Computed values

| Compound | Case | Theory | Remark | d_min(Cl_ads-Ta_surf) [Å] |
|---|---|---|---|---|
| ClF3 adsorbed on bare θ-TaN(0001), ending in Ta | coverage 1.12 per nm², reacted: split into Cl (on Ta) and 3 × F (on Ta), 3 Cl-F bonds opened | vdW-DF2 | the surface is metastable, as it has a lower form | 2.59 |